Calculated properties

r²SCAN run on Tl-substituted Si₃Ge (P-4m2, 12.5% of the Ge sublattice, dopant concentration 1.5×10²¹ cm⁻³), ordered alloy, neutral dopants in a periodic supercell, undoped r2SCAN lattice parameters, without SOC (remark: not checked against measurements) finished: Fermi energy below the valence band edge for jellium doping of the pure host to the same hole density = 0.428 eV
r²SCAN on r²SCAN+rVV10 geometries run on Nb-doped 2H-MoTe₂ (P63/mmc) with 4.17% of Mo sites substituted (5.4×10²⁰ cm⁻³), non-SOC calculation, bulk layered phase, ordered array of charge-neutral dopants, undoped lattice constants from r2SCAN+rVV10 (remark: not checked against measurements; the sampled k-points may miss some valleys) finished: hole Fermi energy measured down from the top of the valence band = 0.122 eV, conduction band edge energy measured from the Fermi level = 0.978 eV
HSE06 on r²SCAN geometries run on ZnTe (F-43m) with N on 6.25% of the Te sites (1.1×10²¹ cm⁻³), periodic array of neutral dopants, at the undoped r2SCAN+rVV10 lattice, no spin-orbit coupling (remark: not checked against measurements) finished: hole Fermi energy measured down from the top of the valence band = 0.206 eV, conduction band edge energy measured from the Fermi level = 1.929 eV
LAK on r²SCAN geometries run on BP (F-43m) with Si on 1.56% of the P sites (6.7×10²⁰ cm⁻³), periodic array of neutral dopants, at the undoped r2SCAN lattice, no spin-orbit coupling (remark: not checked against measurements) finished: rigid-band E_V − E_F of the undoped host at the same hole density = 0.231 eV, rigid-band DOS at E_F of the host at the same p-type carrier concentration = 4.5e+21 per eV per cm³
HSE06 on r²SCAN geometries run on InP:Ca (F-43m, [Ca] = 1.2×10²¹ cm⁻³, 6.25% of the In sublattice), periodically repeated neutral impurity, at the pure host's r2SCAN+rVV10 lattice constants, SOC not included (remark: not checked against measurements) finished: rigid-band E_V − E_F of the undoped host at the same hole density = 0.284 eV, rigid-band DOS at E_F of the host at the same p-type carrier concentration = 6.8e+21 per eV per cm³
TASK on r²SCAN geometries run on heavily B-doped Si₃Ge (P-4m2) with 0.521% substitution on the Si sublattice (1.9×10²⁰ cm⁻³), ordered alloy, neutral dopants repeated periodically, site with 4 Si neighbors, r2SCAN lattice constants of the undoped host, site symmetry -42m, SOC neglected (remark: not checked against measurements; another form is close in energy, and other methods may prefer it) finished: rigid-band E_V − E_F of the undoped host at the same hole density = 0.138 eV, rigid-band DOS at E_F of the host at the same p-type carrier concentration = 2.3e+21 per eV per cm³
r²SCAN run on calcium-doped InP (F-43m) with a dopant concentration of 3.1×10²⁰ atoms/cm³ (1.56% of the indium replaced), periodically repeated neutral impurity, at the pure host's r2SCAN+rVV10 lattice constants, SOC not included (remark: not checked against measurements) finished: Fermi energy below the valence band edge for jellium doping of the pure host to the same hole density = 0.112 eV
r²SCAN run on lithium-doped ZnSe (F-43m) with a dopant concentration of 3.4×10²⁰ atoms/cm³ (1.56% of the zinc replaced), periodic neutral impurities, r2SCAN lattice of the undoped host, spin-orbit coupling neglected (remark: not checked against measurements) finished: Fermi energy below the valence band edge for jellium doping of the pure host to the same hole density = 0.091 eV
TASK on r²SCAN geometries run on AlSb:Cd (F-43m, [Cd] = 1.1×10²¹ cm⁻³, 6.25% of the Al sublattice), periodically repeated neutral impurity, at the pure host's r2SCAN+rVV10 lattice constants, SOC not included (remark: not checked against measurements) finished: rigid-band E_V − E_F of the undoped host at the same hole density = 0.283 eV, rigid-band DOS at E_F of the host at the same p-type carrier concentration = 5.9e+21 per eV per cm³
r²SCAN on r²SCAN+rVV10 geometries run on HfS2 (P-3m1) with N on 2.08% of the S sites (6.2×10²⁰ cm⁻³), bulk layered crystal, periodic array of neutral dopants, at the undoped r2SCAN+rVV10 lattice, no spin-orbit coupling (remark: not checked against measurements) finished: Fermi energy below the valence band edge for jellium doping of the pure host to the same hole density = 0.124 eV
TASK on r²SCAN geometries run on beryllium-doped GaSb (F-43m) with a dopant concentration of 5.5×10²⁰ atoms/cm³ (3.12% of the gallium replaced), periodically repeated neutral impurity, at the pure host's r2SCAN+rVV10 lattice constants, SOC not included (remark: not checked against measurements) finished: Fermi energy below the valence band edge for jellium doping of the pure host to the same hole density = 0.272 eV
r²SCAN on r²SCAN+rVV10 geometries run on Sb-doped 2H-MoSe₂ (P63/mmc) with 2.08% of Se sites substituted (6.7×10²⁰ cm⁻³), non-SOC calculation, bulk layered phase, ordered array of charge-neutral dopants, undoped lattice constants from r2SCAN+rVV10 (remark: not checked against measurements; the sampled k-points may miss some valleys) finished: Fermi energy below the valence band edge for jellium doping of the pure host to the same hole density = 0.285 eV